1. gaseous cyclo[CH2CH2CHCHCHCHCHCH], 10 Pa mixed with 100 Pa of N2: unimolecular rate theory on r²SCAN-D4//PBE0-D3(BJ) (remark: the same calculation in ωB97M-V missed its lab check on main-group rates; faster routes may be missing) upper bound on the total one-step unimolecular decomposition rate constant, as log10(k/s⁻¹), at 100 °C -13.0, upper bound on the total one-step unimolecular decomposition rate constant, as log10(k/s⁻¹), at 200 °C -6.7, upper bound on the total one-step unimolecular decomposition rate constant, as log10(k/s⁻¹), at 300 °C -2.6, upper bound on the total one-step unimolecular decomposition rate constant, as log10(k/s⁻¹), at 400 °C 0.3, temperature at which the upper bound on the total single-step unimolecular decomposition rate constant reaches 0.01 s⁻¹ 320 °C
2. gaseous Rh(Me-amd)(CO)2, 10 Pa in 100 Pa of N2, Me-amd: N,N'-dimethylacetamidinate: unimolecular rate theory on PBE0-D3(BJ) (remark: the same calculation in ωB97M-V missed its lab check on main-group rates) upper bound on the total one-step unimolecular decomposition rate constant, as log10(k/s⁻¹), at 300 °C -2.1, upper bound on the total one-step unimolecular decomposition rate constant, as log10(k/s⁻¹), at 400 °C 0.9
3. gaseous CH3CH2N(CH3)CH3, 10 Pa mixed with 100 Pa of N2: unimolecular rate theory on PBE0-D3(BJ) (remark: the same calculation in ωB97M-V missed its lab check on main-group rates) upper bound on the total one-step unimolecular decomposition rate constant, as log10(k/s⁻¹), at 100 °C -22.7, upper bound on the total one-step unimolecular decomposition rate constant, as log10(k/s⁻¹), at 200 °C -13.6, upper bound on the total one-step unimolecular decomposition rate constant, as log10(k/s⁻¹), at 300 °C -7.7, upper bound on the total one-step unimolecular decomposition rate constant, as log10(k/s⁻¹), at 400 °C -3.5, temperature at which the upper bound on the total single-step unimolecular decomposition rate constant reaches 0.01 s⁻¹ 450 °C
4. gaseous Al(CH3)Cl2, 10 Pa mixed with 100 Pa of N2: unimolecular rate theory on PBE0-D3(BJ) (remark: the same calculation in ωB97M-V missed its lab check on main-group rates) upper bound on the total one-step unimolecular decomposition rate constant, as log10(k/s⁻¹), at 100 °C -29.5